Simulation summary

With r2SCAN, we obtain for an O atom (bonded to 1 In, 1 Ga and 2 Zn; 2.78 Å from the defect) at an O vacancy (charge 0; the missing O was bonded to 1 In and 2 Ga; nearest metals Ga at 1.7 Å, In at 2.0 Å, Ga at 2.1 Å, Ga at 3.0 Å and Zn at 3.3 Å) in amorphous phase of InGaZnO4 (270 K/ps quench) (remark: such values missed their lab check; a learned potential made the glass) a C_Q(¹⁷O) of 1.96 MHz and an EFG asymmetry parameter η of 0.67.